{"compound": "rearranged OH-terminated amorphous SiO2 after adsorption of 5.5 HCl/nm²", "system": "1.45 nm² cell", "method": "r²SCAN+rVV10", "remark": "a rebuilt layer, which a real surface needn't reach; from a provisional projection; one patch of a glass that a learned potential made", "mean ICOHP of the intact Si–O back bonds before modification, for surface Si bonded to 1 Cl of the added atoms [eV]": -8.77, "⟨ICOHP⟩ of intact Si–O backbonds, after modification, surface Si with 1 added Cl [eV]": -8.81}
{"compound": "the reaction SiI2OCH3* → CH3O* + SiI2* on Si-terminated TaSi2(10-12)", "method": "rev-vdW-DF2", "O-Si separation at the saddle point for the dissociating bond [Å]": 2.78, "imaginary frequency of the transition state (magnitude, rigid slab) [1/cm]": 10, "q_Bader(ads) at the TS [e]": -0.93, "E_ZPE(TS) − E_ZPE(IS) [eV]": -0.02}
{"compound": "pristine (0001) facet of β-phase Si3N4", "system": "In atom (bonded to 2 C, and to N of the surface) of intact adsorbed InMe3, coverage 0.67 per nm²", "method": "PBEsol ΔSCF on r²SCAN+rVV10 geometries", "remark": "its lab check passed, but had no case like this; the surface is metastable, as it has a lower form; partly dissociated, with a bond stretched by over 18%; its calibration, in a metal, may not carry over; at best metastable, as a reacted form is lower", "indium 3d5/2 ionisation energy referred to the adsorbate-free surface's vacuum level after calibration against a single measured line [eV]": 450.83}
{"compound": "gaseous B(NMe3)", "system": "name: (trimethylamine)boron", "method": "ωB97M-V//ωB97X-D3(BJ)", "ground-state spin multiplicity (2S + 1)": 2}
{"compound": "Si(100)-p(2×2) (clean, buckled dimers)", "system": "Si atom (bonded to 3 H and N; one of 3 alike) of intact adsorbed trisilylamine, coverage 0.85 per nm²", "method": "r²SCAN+rVV10", "remark": "at best metastable, as a reacted form is lower", "distance from Si to its nearest bonded H neighbour [Å]": 1.47, "maximum bond distance r_max(Si–H) [Å]": 1.48, "length of the Si–N bond [Å]": 1.82, "z coordinate relative to the highest non-hydrogen atom of the slab without adsorbate [Å]": 2.5}
{"compound": "clean α-Al2O3(0001) surface", "system": "ordered monolayer of the carboxylic acid C13H10O2 (R-COOH → RCOO* + H*, R = biphenyl-4-yl, H* on a surface anion), 5.11 molecules per nm², 2 per cell", "method": "rev-vdW-DF2", "remark": "this kind of calculation missed its lab check", "height of the monolayer's topmost atom above that of the uncoated surface, excluding hydrogen atoms [Å]": 11.5}
{"compound": "HfCp(NMe2)3 adsorbed on bare NiAl(110)", "system": "coverage 1.08 per nm², intact", "method": "r²SCAN+rVV10", "shortest N(adsorbate)-Al(surface) bond length [Å]": 2.08, "largest change in Hf–N bond distance upon adsorption [Å]": 0.233, "largest change in Hf–C bond distance upon adsorption [Å]": -0.075, "largest change in C–N bond distance upon adsorption [Å]": 0.038}
{"compound": "Ni4B3", "space_group": "Pnma", "method": "r²SCAN+rVV10//rev-vdW-DF2", "remark": "not checked against measurements", "harmonic-level free energy change on formation from the elements at 200 °C [eV per atom]": -0.309, "harmonic-level free energy change on formation from the elements at 300 °C [eV per atom]": -0.311, "harmonic-level free energy change on formation from the elements at 400 °C [eV per atom]": -0.314}
{"compound": "La2Rh7", "space_group": "R-3m, No. 166", "system": "r2SCAN structure", "method": "HSE06 hybrid DFT", "average Fermi velocity [×10⁵ m/s]": 4.74}
{"compound": "H–H bond cleavage (H2* → 2 H*) on Mo(110) at a Cp precoverage of 1.7 per nm²", "system": "1.75 nm² cell", "method": "RPBE//rev-vdW-DF2", "remark": "the clean surface's cell may differ in width", "transition-state energy relative to that on the clean surface, both referenced to the gas phase [eV]": 0.06}
{"compound": "gas-phase reaction Al(CH3)ClF → AlF + CH3Cl", "method": "PBE0-D3(BJ)", "remark": "the same calculation in ωB97M-V missed its lab check on main-group barriers; a bond opens before this saddle, over an unknown barrier", "activation enthalpy ΔH‡ at 298 K, one step [kJ mol⁻¹]": 418.8, "activation entropy of an individual reaction step at 298 K and 1 bar [J/(mol K)]": 8}
{"compound": "the aqueous cleavage of the Si-C bond of SiF-CH2 at a corner of the cage Si4(CH2)6, whose other corners bear H (a cluster model of SiC) by acid hydrolysis with H3O⁺", "system": "3 further explicit waters, etchant at 1 mol/L, direct path with no adduct", "method": "ωB97M-V/SMD//B3LYP-D4", "remark": "this method missed its lab check; probably too high, as the hydronium must stay beside the bond", "ΔE_el(separated reactants → reactant complex) [kJ mol⁻¹]": -26.9, "electronic energy of the transition state relative to the separated reactants (Si-O forms, Si-C breaks and 4 H transfers) [kJ/mol]": 133.8, "ΔE_el(separated reactants → product complex) [kJ mol⁻¹]": -92.8}
{"compound": "wurtzite ZnO", "space_group": "P63mc", "system": "Ni on Zn's site, charge +1, 3 unpaired electrons, no free-carrier scattering, 1e20 defects/cm³, averaged over directions", "method": "HSE06 (partly with r²SCAN force constants) + T-matrix and Boltzmann transport", "remark": "the same calculation in r2SCAN missed its lab check on dopants that give free carriers; the defect's scattering is probably a little low; leaves out scattering by the defect's spin or reorientation", "phonon heat conductivity at a temperature of 200 K [W/m-K]": 82.7, "phonon heat conductivity at a temperature of 400 K [W/m-K]": 34.7, "phonon heat conductivity at a temperature of 600 K [W/m-K]": 21.1}
{"compound": "oxygen interstitial defect in a-In-Ga-O, In/Ga = 1/2", "system": "at a site where it rests at charge 0 as a peroxide ion, with O bonded to Ga at 1.91 Å, Ga at 1.94 Å, and O bonded to Ga at 1.99 Å, Ga at 2.03 Å, Fermi level at the conduction band minimum, against ½O2", "method": "HSE06 hybrid DFT", "remark": "a learned potential made the glass; not checked against measurements, and a related check on crystals missed; one site in one model", "formation energy in charge state 0 [eV]": 1.06, "formation energy in charge state -2 [eV]": -0.94}
{"compound": "amorphous In-Ga-Zn-O (In:Ga:Zn = 1:3:2)", "system": "hydroxyl's O at an O vacancy holding two H (charge +2)", "method": "HSE06 on r²SCAN geometries", "remark": "such values missed their lab check; a learned potential made the glass; some sites include a lasting rearrangement of the glass", "mean magnitude of the ¹⁷O quadrupolar coupling constant C_Q over 6 sites [MHz]": 6.87, "lowest absolute value of C_Q(¹⁷O) across 6 sites [MHz]": 6.01, "maximum magnitude of the ¹⁷O quadrupolar coupling constant C_Q over 6 sites [MHz]": 7.89, "1σ dispersion in the magnitude of C_Q (e²qQ/h) for ¹⁷O over 6 sites [MHz]": 0.75}
{"compound": "Ru2Si", "space_group": "Pnma, No. 62", "system": "0.2 at.% excess Ru", "method": "RPBE + dilute-defect thermodynamics", "remark": "the same calculation in r2SCAN missed its lab check on diffusion in compounds; a lower path may exist", "Arrhenius activation energy of D_b for the Ru antisite-vacancy pair at 300 °C, including defect formation and migration [eV]": 4.71, "Arrhenius activation energy of D_b for the Si antisite-vacancy pair at 300 °C, including defect formation and migration [eV]": 4.66, "Q_eff for b-axis diffusion via divacancies at 300 °C, E_f + E_m [eV]": 4.77, "E_a^eff (Si_i, b axis, 300 °C), formation + migration [eV]": 4.23}
{"compound": "bare RuAl(110) surface", "system": "Cl atom (bonded to Mo) of intact adsorbed MoOCl4, coverage 1.00 per nm²", "method": "r²SCAN on r²SCAN+rVV10 geometries", "remark": "at best metastable, as a reacted form is lower", "Bader effective charge of chlorine in the ground state [e]": -0.51}
{"compound": "B3Rh7", "space_group": "P6_3mc, No. 186", "system": "r2SCAN structure", "method": "r²SCAN + Boltzmann transport with a constant relaxation time", "remark": "this method missed its lab check on Hall coefficients for a constant mean free path", "ordinary R_H at 295 K (H ∥ a, low-field limit, negative if electron-like) [×10⁻¹⁰ m³/C]": -1.17, "ordinary part of the weak-field Hall coefficient at 295 K for H//c (R_H < 0 if electron-like) [×10⁻¹⁰ m³/C]": 3.34, "direction-averaged ordinary low-field Hall coefficient R_H at 295 K (negative for electrons) [×10⁻¹⁰ m³/C]": 0.336}
{"compound": "an extra Ru atom in amorphous HfAl2O5", "system": "charge +2, mean over cells", "method": "r²SCAN+rVV10 on r²SCAN geometries", "remark": "not checked against measurements; a learned potential made the glass; an electronic state is unsure", "migration barrier over 10 Å from the lowest-energy site [eV]": 3.50}
{"compound": "MnP-type NiSi(010) with random on-lattice roughness from 0.5 ML of self-adatoms", "system": "mean of 2 samples, 114 Å² surface cell", "method": "PBEsol + Boltzmann transport", "remark": "the same calculation in r2SCAN missed its lab check on pure metals", "diffusivity of surface scattering, 1 - p (0 if perfectly specular)": 0.850, "resistivity size-effect coefficient per surface, Δρ × t, thick-film limit, average over current directions [μΩ cm nm]": 18.48, "resistivity size-effect coefficient per surface, Δρ × t, thick-film limit, transport along [100] [μΩ cm nm]": 14.65, "resistivity size-effect coefficient per surface, Δρ × t, thick-film limit, transport along [001] [μΩ cm nm]": 22.31}
{"compound": "Ta single atom + V_Se(top) + V_Se(bottom), nearest pair, in free-standing 1T-PtSe2 monolayer", "system": "where it lands", "method": "r²SCAN+rVV10", "net atomic charge of Ta from Bader analysis [e]": 1.82, "local magnetic moment on the Ta atom from Hirshfeld partitioning [μ_B]": 0.03, "total magnetic moment [μ_B]": 1, "nearest-neighbour Ta–Pt distance [Å]": 2.39, "nearest-neighbour Ta–Se distance [Å]": 2.47}
{"compound": "all-amorphous HfO2-on-SiO2 stack", "system": "Hf atom (bonded to 5 O at 1.90 to 2.14 Å; 2.4 Å from the defect's centre; 0.6 Å into the amorphous HfO2 from the interface) at an O vacancy (charge +2; 2.7 Å into the amorphous HfO2 from the interface) in a stack", "method": "r²SCAN ΔSCF on HSE06 geometries", "remark": "atoms' shifts narrowly missed their lab check; one small model of the interface; includes a wider rearrangement of the stack; the frozen core made Hf's shifts 21% too large in test molecules", "ΔBE(Hf 4f) vs. the interior mean of defect-free amorphous HfO2 [eV]": 0.67}
{"compound": "freestanding HfO2 membrane with (101) faces and 8 cation layers, derived from the polar oIII polymorph (Pca2_1)", "system": "polar axis c, at -3% biaxial strain, with 1 × (OH⁻ added on the positive face and H⁺ added on the negative face) per 34 Å² cell", "method": "r²SCAN+rVV10", "remark": "not checked against measurements", "surface energy σ (mean of both faces, relative to the equally strained crystal and free H2O at 0 K) [J/m^2]": 1.43, "energy relative to the bulk monoclinic (P21/c) phase without strain and free H2O at 0 K [meV per cation]": 511.8, "E_bulk(parent crystal, same strain) − E_bulk(monoclinic P21/c, unstrained) [meV per cation]": 128.6}
{"compound": "Si22C22O33H66 model of organosilicate glass (SiCOH) with a methyl-to-silicon ratio of 1", "system": "one H2O molecule, at one cell's lowest site, centred 2.51 Å from the nearest atom of the undisturbed glass, closest contact H to O 2.07 Å", "method": "rev-vdW-DF2 on r²SCAN+rVV10 geometries", "remark": "not checked against measurements; the glass is a bond-switching model", "E_sol (vs. free gas, < 0 if bound) [eV]": -0.53}
{"compound": "gas-phase dissociative ionization e⁻ + MoCl2(NMe2) → MoCl(NMe2)⁺ + Cl + 2 e⁻", "method": "PBE0-D3(BJ)//ωB97X-D3(BJ)", "remark": "not checked against measurements", "0 K thermochemical limit for the reaction [eV]": 11.16}
{"compound": "In(OH)2(H2O)-PH2(aq)", "system": "before any attack on the bond shown by the dash", "method": "B3LYP-D4/C-PCM", "In(central)–P(leaving) bond length [Å]": 2.504}
{"compound": "gaseous Si(OSiH3)⁻", "system": "triplet, anion of: (siloxo)silicon", "method": "ωB97M-V//ωB97X-D3(BJ)", "remark": "the singlet is spin-contaminated, so the true gap is probably about twice this", "ΔE(triplet → singlet) excluding zero-point energy [eV]": 0.24}
{"compound": "hcp cobalt metal", "space_group": "P6_3/mmc, No. 194", "system": "Ag(Co) center", "method": "RPBE", "remark": "this method missed its lab check", "formation energy change ΔE_form for a -1.5% hydrostatic change in cell volume [meV]": 134, "formation energy change ΔE_form for a +1.5% hydrostatic change in cell volume [meV]": -129, "formation energy relative to the unstrained crystal at -2% biaxial strain in the (001) plane [meV]": 271, "formation energy relative to the unstrained crystal at +2% biaxial strain in the (001) plane [meV]": -256, "change in defect formation energy at -1% strain under uniaxial stress along [100] [meV]": 37, "change in defect formation energy at +1% strain under uniaxial stress along [100] [meV]": -36}
{"compound": "gas-phase reaction V(OEt)4 → V(OH)(OEt)3 + C2H4", "method": "r²SCAN-D4//PBE0-D3(BJ)", "remark": "not checked against measurements", "ΔH‡_298K for a single step [kJ mol⁻¹]": 228.7}
{"compound": "4H-SiC (space group P6₃mc) with 1.56% of the C atoms replaced by As (7.6×10²⁰ cm⁻³)", "system": "periodic array of neutral dopants, site beside 4 Si (hexagonal), at the undoped r2SCAN lattice, site symmetry 3m, no spin-orbit coupling", "method": "TASK on r²SCAN geometries", "remark": "not checked against measurements; another form is close in energy, and other methods may prefer it; the Fermi level is uncertain", "height of the Fermi level above the conduction band bottom [eV]": 0.350}
{"compound": "ionizing collision of an electron with a free HNO3 molecule producing NO3 + H⁺ + 2e", "system": "parent molecule: nitric acid", "method": "ωB97M-V//ωB97X-D3(BJ)", "0 K thermochemical limit for the reaction [eV]": 17.89}
{"compound": "NiTaTe2", "space_group": "Pmna, No. 53", "system": "r2SCAN structure, axes c < b < a", "method": "r2SCAN meta-GGA", "remark": "without dispersion, so weakly bound layers or chains may lie too far apart", "G/A (ballistic) across (111) [×10¹⁵ S/m²]": 0.235}